Simulation summary

Fe2Si3 in P-3m1, no. 164 by a calculation of the electrons' pair interaction (RPA screening on LDA's bands) => screened Coulomb repulsion μ 0.42